amorphous HfO2 on amorphous InGaZnO4, O atom (bonded to 1 In at 2.14 Å and 3 Hf at 2.21 to 2.40 Å; 1.5 Å into the amorphous HfO2 from the interface) in a stack / r2SCAN ΔSCF on HSE06 geometries (remark: atoms' shifts narrowly missed their lab check; one small model of the interface) / core-level shift (CLS) of O 1s from its mean binding energy at interior sites of the amorphous HfO2 0.66 eV
a-HfO2 functionalized with OH at 6.7 groups/nm², O atom (bonded to C and Ti) of intact adsorbed Ti(OMe)4, adsorbed at a surface density of 0.84 × 10¹⁴ per cm² / HSE06 ΔSCF on r2SCAN+rVV10 geometries (remark: not checked against measurements; one small patch, and a learned potential made the glass; a bond of the surface opens) / core-level O 1s binding-energy shift (relative to O bonded to C and Ti in gaseous Ti(OMe)4) -0.52 eV
In-Ga-Zn oxide (amorphous, 10:1:1 metal atomic ratio), hydroxyl's O at interstitial H (charge +1) / LAK ΔSCF on r2SCAN geometries (remark: a learned potential made the glass; without the cell's charged background, about 0.2 eV higher per unit of positive charge; some sites aren't minima in HSE06; some sites include a lasting rearrangement of the glass) / O 1s BE shift vs. the defect-free film's O mean (average of 28 sites) 1.69 eV / ΔBE(O 1s) relative to the O mean in the defect-free film (min of 28 sites) 0.88 eV / O 1s core-level binding energy shift relative to the O average in the defect-free film (maximum over 28 sites) 2.48 eV / average O 1s chemical shift for oxygen bonded to 2 In (6 sites, relative to the mean oxygen binding energy in the defect-free film) 1.61 eV / O 1s core-level binding energy shift relative to the O average in the defect-free film, averaged over the 7 sites bonded to 2 In and 1 Zn 1.74 eV / average O 1s chemical shift for oxygen bonded to 3 In (13 sites, relative to the mean oxygen binding energy in the defect-free film) 1.75 eV
In-Ga-Zn oxide (amorphous, 1:2:1 metal atomic ratio), O atom (neighbours Ga at 1.82 Å (which has 4 O), Ga at 1.85 Å (4 O), In at 2.30 Å (4 O); 3.62 Å from the defect) at an O vacancy (charge 0; the missing O was bonded to 1 In and 3 Ga; nearest metals Ga at 1.4 Å, In at 2.0 Å, Ga at 2.3 Å, Ga at 2.6 Å and Ga at 3.5 Å) / HSE06 ΔSCF on r2SCAN geometries (remark: not checked against measurements; a learned potential made the glass) / ΔEB(O 1s) with respect to the pristine-film O average -0.16 eV
a-Al2O3 between two Mo(110) contacts (6.2 extra O/nm²), O atom (bonded to 3 Al at 1.73 to 1.90 Å; bonded to the added Al; 2.8 Å into the amorphous Al2O3 from the electrode's outer plane) at Al on Mo's site (1.0 Å outside the electrode's outer plane) in a stack / LAK ΔSCF on r2SCAN geometries (remark: atoms' shifts narrowly missed their lab check; one small model of the interface; the stack has a lower, rebuilt form; the shift's zero is unsure by a few tenths of an eV) / O 1s binding energy minus its average over sites 3 to 5.5 Å from the metal in amorphous Al2O3 without the defect -0.42 eV
In-Ga-Zn oxide (amorphous, 3:2:1 metal atomic ratio), O atom (neighbours Ga at 1.88 Å (which has 5 O), Zn at 1.98 Å (4 O), In at 2.12 Å (6 O), Ga at 2.22 Å (5 O)), quenched structure 4, no defects / r2SCAN ΔSCF (remark: not checked against measurements; a learned potential made the glass) / ΔEB(O 1s) with respect to the pristine-film O average -0.02 eV
amorphous InGaZnO4 capped with amorphous Al2O3, O atom (bonded to 1 H at 0.96 Å, 1 Ga at 2.17 Å, 1 Zn at 2.19 Å and 1 In at 2.28 Å; bonded to the added H; 1.0 Å into the amorphous InGaZnO4 from the interface) at an O vacancy with added H and F (charge +2; 0.1 Å into the amorphous Al2O3 from the interface) in a stack / PBEsol ΔSCF on HSE06 geometries (remark: atoms' shifts narrowly missed their lab check; one small model of the interface; includes a wider rearrangement of the stack) / O 1s XPS peak shift toward higher binding energy from the average position inside the amorphous InGaZnO4 before the defect is introduced 1.82 eV / O 1s initial-state shift with respect to the average binding energy in the interior of the amorphous InGaZnO4 without the defect 1.09 eV / final-state relaxation component of the oxygen 1s photoemission shift from the average line inside the amorphous InGaZnO4 before the defect is introduced 0.73 eV
Si(001)–HfO2 interface, O atom (bonded to 3 Hf at 2.01 to 2.25 Å; 0.4 Å from the defect's centre; 5.1 Å into the amorphous HfO2 from the interface) at an O vacancy (charge +2; 5.3 Å into the amorphous HfO2 from the interface) in a stack / r2SCAN ΔSCF on HSE06 geometries (remark: atoms' shifts narrowly missed their lab check; one small model of the interface; includes a wider rearrangement of the stack; atoms move off their sites; the defect has rebonded away from its first site; not converged with the cell's size) / O 1s core-level shift relative to the same atom in the defect-free structure 0.72 eV
amorphous InGaZnO4 capped with amorphous SiO2, O atom (bonded to 1 H at 0.98 Å, 2 Zn at 2.04 to 2.06 Å and 1 In at 2.22 Å; bonded to the added H; 5.1 Å into the amorphous InGaZnO4 from the other interface) at an O vacancy with added 2 H (charge +4; 6.0 Å into the amorphous InGaZnO4 from the interface) in a stack / r2SCAN ΔSCF on HSE06 geometries (remark: atoms' shifts narrowly missed their lab check; one small model of the interface; includes a wider rearrangement of the stack; an unsure alignment; the passivant doesn't stay bonded at the defect) / O 1s XPS peak shift toward higher binding energy from the average position inside the amorphous InGaZnO4 before the defect is introduced 1.75 eV
Ga2O3 in the amorphous state, O atom (neighbours Ga at 1.83 Å (which has 4 O), Ga at 1.86 Å (4 O), Ga at 1.96 Å (6 O); 3.93 Å from the defect) at an O vacancy with one H 2.4 Å away (charge -1; as H on metal; the missing O was bonded to 4 Ga; the metals nearest to the vacant site are Ga at 1.2 Å, Ga at 1.5 Å, Ga at 3.2 Å, Ga at 3.4 Å and Ga at 3.4 Å) / HSE06 ΔSCF on r2SCAN geometries (remark: not checked against measurements; a learned potential made the glass; metals trap two of the electrons; without the cell's charged background, about 0.2 eV higher per unit of positive charge) / ΔEB(O 1s) with respect to the pristine-film O average -0.57 eV
Si(110), with one H on each top Si atom, O atom (bonded to Ru; one of 2 alike) of intact adsorbed RuO4, coverage 0.80 per nm² / r2SCAN ΔSCF on r2SCAN+rVV10 geometries (remark: not checked against measurements; at best metastable, as a reacted form is lower; a bond of the surface opens; less sure, as electrons probably drifted into a level that the hole pulls down) / O 1s BE shift (reference: O attached to Ru in RuO4 vapor) -4.24 eV / O 1s BE shift due to final-state effects, referenced to O bound to Ru in RuO4 vapor -3.21 eV
In-Ga-Zn oxide (amorphous, 2:3:1 metal atomic ratio), O atom (neighbours Ga at 1.85 Å (which has 4 O), In at 2.09 Å (5 O), In at 2.17 Å (5 O); 2.74 Å from the defect) at an O vacancy with one H 3.4 Å away (charge -1; as H on metal; the missing O was bonded to 2 In, 1 Ga and 1 Zn; the metals nearest to the vacant site are In at 1.5 Å, In at 1.8 Å, In at 2.6 Å, In at 2.8 Å and Ga at 3.4 Å) / LAK ΔSCF on r2SCAN geometries (remark: not checked against measurements; a learned potential made the glass; metals trap two of the electrons, and in HSE06 such forms are almost never as stable as charge +1; without the cell's charged background, about 0.2 eV higher per unit of positive charge) / ΔEB(O 1s) with respect to the pristine-film O average 0.35 eV
m-phase HfO2(001) on an amorphous SiO2 layer, O atom (bonded to 1 H at 0.96 Å, 1 Si at 1.67 Å and 1 Hf at 2.43 Å; bonded to the added H; 1.0 Å into the amorphous SiO2 from the interface) at interstitial H (charge +1; 1.3 Å into the amorphous SiO2 from the interface) in a stack / HSE06 ΔSCF (remark: atoms' shifts narrowly missed their lab check; one small model of the interface) / O 1s core-level shift relative to the same atom in the defect-free structure 3.38 eV
SiO2 on 4H-SiC(1-100), O atom (bonded to 1 C at 1.46 Å and 1 Si at 1.66 Å with an angle of 108°; 6.2 Å from the defect's centre; 1.0 Å into the amorphous SiO2 from the interface) at interstitial H (charge +1; 1.3 Å into the amorphous SiO2 from the interface) in a stack / r2SCAN ΔSCF on HSE06 geometries (remark: atoms' shifts narrowly missed their lab check; one small model of the interface) / O 1s core-level shift relative to the same atom in the defect-free structure 0.30 eV
non-crystalline Ga-Zn oxide of metal composition Ga:Zn = 2:1, O atom (neighbours Ga at 1.82 Å (which has 4 O), Ga at 1.83 Å (4 O), Zn at 2.02 Å (4 O); 2.28 Å from the defect) at an O vacancy (charge +2; the missing O was bonded to 3 Ga; nearest metals Ga at 2.3 Å, Ga at 2.4 Å, Ga at 2.7 Å, Zn at 2.9 Å and Ga at 3.1 Å) / HSE06 ΔSCF on r2SCAN geometries (remark: not checked against measurements; a learned potential made the glass; includes a lasting rearrangement of the glass; without the cell's charged background, about 0.2 eV higher per unit of positive charge) / ΔEB(O 1s) with respect to the pristine-film O average 0.58 eV
non-crystalline Ga-Zn oxide of metal composition Ga:Zn = 1:1, O atom (of a hydroxyl; neighbours Zn at 2.04 Å (which has 4 O), Zn at 2.08 Å (4 O), Zn at 2.15 Å (4 O); H at 0.983 Å; 0.98 Å from the defect) at interstitial H (charge +1; as a hydroxyl; nearest metals Zn at 2.4 Å, Zn at 2.5 Å, Zn at 2.5 Å, Ga at 3.0 Å and Zn at 3.0 Å) / r2SCAN ΔSCF (remark: a learned potential made the glass; without the cell's charged background, about 0.2 eV higher per unit of positive charge) / ΔEB(O 1s) with respect to the pristine-film O average 1.50 eV